Compound  Symmetry  Case  Functional  Result
germanium ditelluride  Pbcn  -  r2SCAN  unit-cell edge length a 6.076 Å; lattice parameter b 7.728 Å; c lattice constant 7.947 Å; ρ_calc 5.835 g cm⁻³; mean nearest-neighbor separation 2.848 Å; smallest first-neighbour distance of germanium 2.915 Å
In3GaP3As  Amm2  -  r2SCAN  unit-cell edge length a 4.134 Å; lattice parameter b 8.255 Å; c lattice constant 11.71 Å; ρ_calc 4.835 g cm⁻³; mean nearest-neighbor separation 2.473 Å
MgZn2O3  P3m1  +1% biaxial strain in the (0001) plane  r2SCAN  unit-cell edge length a 3.260 Å; c lattice constant 7.812 Å; ρ_calc 4.691 g cm⁻³; mean nearest-neighbor separation 1.976 Å; smallest first-neighbour distance of zinc 1.979 Å; longest Zn–neighbour distance in the first coordination sphere 1.991 Å
TeSe2  C2  at 8 GPa  r2SCAN+D3(BJ)  unit-cell edge length a 6.591 Å; lattice parameter b 3.806 Å; c lattice constant 5.572 Å; ρ_calc 6.784 g cm⁻³; mean nearest-neighbor separation 2.773 Å; volume change -19.29 %
YScIn2N4  C2/m  +1.2% biaxial strain in the (001) plane  r2SCAN  unit-cell edge length a 10.89 Å; lattice parameter b 3.377 Å; c lattice constant 5.757 Å; ρ_calc 6.701 g cm⁻³; mean nearest-neighbor separation 2.286 Å; smallest first-neighbour distance of indium 2.272 Å
Sn2As2Te5  P-3m1  -  r2SCAN+rVV10  unit-cell edge length a 4.227 Å; c lattice constant 17.29 Å; ρ_calc 6.364 g cm⁻³; mean nearest-neighbor separation 2.975 Å; smallest first-neighbour distance of tellurium 2.845 Å; longest Te–neighbour distance in the first coordination sphere 3.129 Å
Ba2CdWO6  I4/m  at 6 GPa  r2SCAN  unit-cell edge length a 5.813 Å; c lattice constant 8.302 Å; ρ_calc 7.896 g cm⁻³; mean nearest-neighbor separation 2.112 Å
SrZn2GaSi  I4mm  -  r2SCAN  unit-cell edge length a 4.270 Å; c lattice constant 10.67 Å; ρ_calc 5.398 g cm⁻³; mean nearest-neighbor separation 2.669 Å
CsK3H4  I4/mmm  at 3 GPa  r2SCAN  unit-cell edge length a 5.584 Å; c lattice constant 11.05 Å; ρ_calc 2.451 g cm⁻³; mean nearest-neighbor separation 2.695 Å; smallest first-neighbour distance of cesium 2.792 Å; longest Cs–neighbour distance in the first coordination sphere 2.952 Å
FrTl2NbS4  I-42m  -0.8% uniaxial strain along [110]  r2SCAN  unit-cell edge length a 7.782 Å; c lattice constant 8.619 Å; ρ_calc 5.428 g cm⁻³; mean nearest-neighbor separation 2.660 Å; smallest first-neighbour distance of thallium 3.132 Å; longest Tl–neighbour distance in the first coordination sphere 3.150 Å
MgRuAs  P-62m  -  r2SCAN  unit-cell edge length a 6.707 Å; c lattice constant 3.598 Å; ρ_calc 7.120 g cm⁻³; mean nearest-neighbor separation 2.561 Å
GaAl3As3Sb  P3m1  -  r2SCAN  unit-cell edge length a 4.089 Å; c lattice constant 13.50 Å; ρ_calc 4.224 g cm⁻³; mean nearest-neighbor separation 2.486 Å